Task: estimate the PBEsol + spin-orbit coupling result for niggliite (PtSn).
Answer: plasma energy (a) 7.7 eV and plasma energy (c) 5.4 eV